Computed values

Crystal  Method  Remark  Result
melt-quenched amorphous C-H (17 at.% H, balance C, mass density 1.898 g cm⁻³)  r²SCAN+rVV10  a learned potential made the glass  E 168.178 GPa; average atomic coordination 3.101; average nearest-neighbor bond length 1.440 Å; formation energy per atom 0.396 eV atom⁻¹; pressure -1.744 GPa
melt-quenched amorphous B0.76N0.24 (mass density 2.865 g cm⁻³)  r²SCAN+rVV10  a learned potential made the glass  E 485.904 GPa; average atomic coordination 4.883; average nearest-neighbor bond length 1.688 Å; formation energy per atom -0.240 eV atom⁻¹; pressure 7.271 GPa
melt-quenched amorphous As0.24Te0.76  r²SCAN+rVV10  a learned potential made the glass  E 17.806 GPa; average atomic coordination 2.397; average nearest-neighbor bond length 2.736 Å; formation energy per atom 0.122 eV atom⁻¹
amorphous Si62N20C18 at 2.272 g/cm³  r²SCAN+rVV10  a learned potential made the glass  E 133.972 GPa; average nearest-neighbor bond length 2.008 Å; formation energy per atom -0.098 eV atom⁻¹; pressure -5.883 GPa
melt-quenched amorphous silicon-boron (60 at.% Si and 40 at.% B, mass density 1.956 g cm⁻³)  r²SCAN+rVV10  a learned potential made the glass  E 106.538 GPa; average atomic coordination 4.493; average nearest-neighbor bond length 2.120 Å; formation energy per atom 0.395 eV atom⁻¹; pressure -5.715 GPa
amorphous Si59B26N15 at 2.320 g/cm³  r²SCAN+rVV10  a learned potential made the glass  E 131.205 GPa; average atomic coordination 3.983; average nearest-neighbor bond length 2.057 Å; formation energy per atom 0.000 eV atom⁻¹; pressure -2.301 GPa
amorphous Si67H23N10 at 2.330 g/cm³  r²SCAN+rVV10  a learned potential made the glass  E 103.837 GPa; average atomic coordination 3.867; average nearest-neighbor bond length 2.209 Å; formation energy per atom 0.043 eV atom⁻¹; pressure 4.004 GPa
melt-quenched amorphous C-H (6 at.% H, balance C, mass density 3.468 g cm⁻³)  r²SCAN+rVV10  a learned potential made the glass  E 975.291 GPa; average atomic coordination 3.900; average nearest-neighbor bond length 1.508 Å; formation energy per atom 0.596 eV atom⁻¹; pressure 36.528 GPa
melt-quenched amorphous Si–C–N (16 at.% Si, 73 at.% C and 11 at.% N, mass density 3.245 g cm⁻³)  r²SCAN+rVV10  a learned potential made the glass  E 498.348 GPa; average atomic coordination 3.722; average nearest-neighbor bond length 1.629 Å; formation energy per atom 0.347 eV atom⁻¹; pressure 14.645 GPa
melt-quenched amorphous C-H-Si (39 at.% H and 6 at.% Si, balance C, mass density 1.590 g cm⁻³)  r²SCAN+rVV10  a learned potential made the glass  E 60.971 GPa; average atomic coordination 3.318; average nearest-neighbor bond length 1.556 Å; formation energy per atom 0.146 eV atom⁻¹; pressure 1.289 GPa